Crystal  Space group  Case  Method  Remark  Conduction-band effective mass [m0]
C34H20F4O2  P-1, no. 2  -  r2SCAN+rVV10  doubtful  3.03
In6 O12 W1  R-3, no. 148  -  PBEsol  -  0.24
LiHfIrGe  F-43m  -  WC  -  0.36
Ba1 S6 Ta2  C2/m, no. 12  (100) in-plane biaxial strain of -1%  HSE06  -  0.74
Ga1 Se1 Te1 Tl1  P-6m2, no. 187  -  HSE06+D3(BJ)  doubtful: the gap is so narrow that the bands may be inverted  0.05
Pb6 S1 Te5  C2/m, no. 12  (010) in-plane biaxial strain of +2%, no out-of-plane cell relaxation  PBEsol  -  0.13
Hg2 Mg1 Te4 Zn1  I-42m, no. 121  -  PBEsol  -  0.04
HgZn6Se7  R3m  -  PBEsol  -  0.06
hexagonal Al4SiC4  -  (0001) in-plane biaxial strain of -2%  HSE06  -  0.33
Cd6 S5 Se1  R3m, no. 160  -  HLE16  -  0.24
Al2TiO5  Pnnm  -  PBEsol  -  2.02
fergusonite LuNbO4  C2/c  +1% uniaxial strain along [010]  HSE12s+SOC  doubtful  1.41